DFT results

## pristine RuAl(110), surface Al atom (bonded to 6 Ru and 2 Al, and to F of the adsorbate; 0.1 Å above the adsorbate-free surface's top heavy atom; one of 2 alike) beside intact adsorbed MoF6, coverage = 1.00/nm2
RPBE ΔSCF on r2SCAN+rVV10 geometries results
remark: its lab check passed, but had no case like this; partly dissociated, with a bond stretched by over 18%; its calibration, in a metal, may not carry over; at best metastable, as a reacted form is lower
core-level Al 2p3/2 binding energy (from the Fermi level, calibrated to one measured line): 72.45 eV

## pristine NiAl(110), surface Al atom (bonded to 6 Ni and 2 Al, and to N of the adsorbate; 0.2 Å above the adsorbate-free surface's top heavy atom) beside intact adsorbed aniline, coverage = 1.08/nm2
r2SCAN ΔSCF on r2SCAN+rVV10 geometries results
remark: its lab check passed, but had no case like this; its calibration, in a metal, may not carry over
core-level Al 2p3/2 binding energy (from the Fermi level, calibrated to one measured line): 72.72 eV

## (3NH2 + NH3)/AlN(0001) with one adsorbate on each top-layer Al, Al atom (bonded to 3 Cl, and to 3 N of the surface) of intact adsorbed AlCl3, coverage = 1.00/nm2
r2SCAN ΔSCF on r2SCAN+rVV10 geometries results
remark: its lab check passed, but had no case like this; the slab has an unscreened polarization field; the slab's own field lowers the top's lines by roughly 0.55 eV against the substrate's; its calibration, in a metal, may not carry over
core-level Al 2p3/2 binding energy (from the vacuum level of the adsorbate-free surface, calibrated to one measured line): 77.63 eV

## F-terminated amorphous SiO2 (4.1 F nm⁻²), Al atom (in C2H6Al; bonded to 2 C, and to O and F of the surface) of reacted AlMe3 (split into C2H6Al (on F and O) and CH3 (on Si)), coverage = 0.69/nm2
PBEsol ΔSCF on r2SCAN+rVV10 geometries results
remark: its lab check passed, but had no case like this; one small patch, and a learned potential made the glass; the surface is metastable, as it has a lower form; its calibration, in a metal, may not carry over; other products may be lower
core-level Al 2p3/2 binding energy (from the vacuum level of the adsorbate-free surface, calibrated to one measured line): 79.74 eV

## F-terminated amorphous Al2O3 (7.2 F nm⁻²), Al atom (bonded to 2 C, and to F of the surface) of intact adsorbed AlMe3, coverage = 0.90/nm2
PBEsol ΔSCF on r2SCAN+rVV10 geometries results
remark: its lab check passed, but had no case like this; one small patch, and a learned potential made the glass; the surface is metastable, as it has a lower form; partly dissociated, with a bond stretched by over 18%; its calibration, in a metal, may not carry over; at best metastable, as a reacted form is lower; a bond of the surface opens
core-level Al 2p3/2 binding energy (from the vacuum level of the adsorbate-free surface, calibrated to one measured line): 80.51 eV

## bare Al(111), surface Al atom (bonded to H and 6 Al; 0.4 Å above the adsorbate-free surface's top heavy atom) beside reacted HBr (split into Br (on Al) and H (on Al)), coverage 0.91 per nm²
PBEsol ΔSCF on r2SCAN+rVV10 geometries results
remark: its lab check passed, but had no case like this; other products may be lower
core-level Al 2p3/2 binding energy (from the Fermi level, calibrated to one measured line): 72.47 eV
core-level Al 2p3/2 binding-energy shift (relative to the substrate's own line): -0.18 eV